Calculated properties

Task: estimate the transition-state theory on RPBE with r²SCAN+rVV10's prefactor result for a single In atom adsorbed at the B step edge (triangular microfacet) of Ir(111) (remark: the same calculation in r2SCAN+rVV10 missed its lab check on barriers; only a scale, as the barrier is under 3 kT).
Answer: rate constant k(25 °C) per path for terrace hops 2.4e+11 s⁻¹, rate constant k(100 °C) per path for terrace hops 3.3e+11 s⁻¹, rate constant k(250 °C) per path for terrace hops 4.8e+11 s⁻¹ and rate constant k(400 °C) per path for terrace hops 5.9e+11 s⁻¹